Simulation summary

* Rb2CdSbH (P21/m, no. 11), 121Sb Mössbauer effect: r²SCAN+rVV10 Sb isomer shift relative to InSb 0.78 mm/s, Sb quadrupole coupling constant -6.24 mm/s, principal component of the electric field gradient at the antimony site 14.2 ×10²¹ V/m², asymmetry parameter of the electric field gradient at Sb 0.79
* Zr4Bi2Sb (I-42d, no. 122), 121Sb Mössbauer effect: DFT (r2SCAN) Sb isomer shift relative to InSb 1.99 mm/s, Sb quadrupole coupling constant -2.35 mm/s, principal component of the electric field gradient at the antimony site 5.37 ×10²¹ V/m², asymmetry parameter of the electric field gradient at Sb 0.00
* SbICl6 (P-1, no. 2), 121Sb Mössbauer effect: r²SCAN+rVV10 Sb isomer shift relative to InSb 3.83 mm/s, Sb quadrupole coupling constant -8.20 mm/s, principal component of the electric field gradient at the antimony site 18.7 ×10²¹ V/m², asymmetry parameter of the electric field gradient at Sb 0.08
* Bi2MnSbO8 (Cmmm), 121Sb Mössbauer spectrum: DFT (r2SCAN) Sb isomer shift relative to InSb 7.38 mm/s, Sb quadrupole coupling constant 2.26 mm/s, principal component of the electric field gradient at the antimony site -5.15 ×10²¹ V/m², asymmetry parameter of the electric field gradient at Sb 0.63
* Ni6InSb (Pmm2, no. 25), 121Sb Mössbauer effect: DFT (r2SCAN) Sb isomer shift relative to InSb 3.56 mm/s, Sb quadrupole coupling constant -1.06 mm/s, principal component of the electric field gradient at the antimony site 2.43 ×10²¹ V/m², asymmetry parameter of the electric field gradient at Sb 0.82
* K2AuSbBr6 (P1, no. 1), 121Sb Mössbauer effect: r²SCAN+rVV10 Sb isomer shift relative to InSb -9.00 mm/s, Sb quadrupole coupling constant -1.39 mm/s, principal component of the electric field gradient at the antimony site 3.17 ×10²¹ V/m², asymmetry parameter of the electric field gradient at Sb 0.12
* Y2Pd6Sb3 (P-62m, no. 189), 121Sb Mössbauer effect: DFT (r2SCAN) Sb isomer shift relative to InSb 2.11 mm/s, Sb quadrupole coupling constant 0.27 mm/s
* Na4BaSb2 (R-3m, no. 166), 121Sb Mössbauer effect: r²SCAN+rVV10 Sb isomer shift relative to InSb 1.26 mm/s, Sb quadrupole coupling constant -1.11 mm/s, principal component of the electric field gradient at the antimony site 2.54 ×10²¹ V/m², asymmetry parameter of the electric field gradient at Sb 0.00
* SrCu2Sb2O4Se2 (I4/mmm, no. 139), 121Sb Mössbauer effect: r²SCAN+rVV10 Sb isomer shift relative to InSb -2.33 mm/s, Sb quadrupole coupling constant 8.49 mm/s, principal component of the electric field gradient at the antimony site -19.4 ×10²¹ V/m², asymmetry parameter of the electric field gradient at Sb 0.00
* Rh4GaSb (Cmcm, no. 63), 121Sb Mössbauer effect: DFT (r2SCAN) Sb isomer shift relative to InSb 2.35 mm/s, Sb quadrupole coupling constant -8.54 mm/s, principal component of the electric field gradient at the antimony site 19.5 ×10²¹ V/m², asymmetry parameter of the electric field gradient at Sb 0.27
* LaCo2SbAs (P4/nmm), 121Sb Mössbauer spectrum: DFT (r2SCAN) Sb isomer shift relative to InSb 2.18 mm/s, Sb quadrupole coupling constant -0.99 mm/s, principal component of the electric field gradient at the antimony site 2.25 ×10²¹ V/m², asymmetry parameter of the electric field gradient at Sb 0.38
* CsCl-type uranium antimonide, 121Sb Mössbauer effect: r²SCAN+rVV10 Sb isomer shift relative to InSb 1.08 mm/s, Sb quadrupole coupling constant 0.00 mm/s
* ullmannite-type PdSbSe, 121Sb Mössbauer effect: DFT (r2SCAN) Sb isomer shift relative to InSb -2.47 mm/s, Sb quadrupole coupling constant -10.61 mm/s, principal component of the electric field gradient at the antimony site 24.2 ×10²¹ V/m², asymmetry parameter of the electric field gradient at Sb 0.00
* Rh4Sb (I4/m), 121Sb Mössbauer spectrum: DFT (r2SCAN) Sb isomer shift relative to InSb 3.32 mm/s, Sb quadrupole coupling constant -2.21 mm/s, principal component of the electric field gradient at the antimony site 5.03 ×10²¹ V/m², asymmetry parameter of the electric field gradient at Sb 0.00
* Rb2PuSbTe4 (P2/m, no. 10), 121Sb Mössbauer effect: r²SCAN+rVV10 Sb isomer shift relative to InSb -7.19 mm/s, Sb quadrupole coupling constant 1.36 mm/s, principal component of the electric field gradient at the antimony site -3.09 ×10²¹ V/m², asymmetry parameter of the electric field gradient at Sb 0.59
* VSbF2 (C2/m), 121Sb Mössbauer spectrum: r²SCAN+rVV10 Sb isomer shift relative to InSb -3.86 mm/s, Sb quadrupole coupling constant 8.11 mm/s, principal component of the electric field gradient at the antimony site -18.5 ×10²¹ V/m², asymmetry parameter of the electric field gradient at Sb 0.12